First-principles data

We ran PBEsol on Mg2Ga5 (I4/mmm) and found that its a-axis lattice constant is 8.527 angstrom and its lattice parameter c is 7.103 angstrom. As measured, it has a = 8.62, c = 7.11 Å (Ga5Mg2 type). When Sn-site Pb in tetragonal SnCd₂GeP₄ (I4̄) (1 in 4) is calculated with r²SCAN, the a-axis lattice constant is 5.857 angstrom, the lattice parameter c is 11.27 angstrom, the ⟨d⟩ from the doped site to its 4 NNs is 2.603 angstrom and the relative variation of the volume per atom is 0.752 %.